Q: What does r2SCAN meta-GGA give for NbZrCoSi2 in C2/m?
A: The mean distance from the Nb site to its 10 nearest neighbours is 2.741 Å.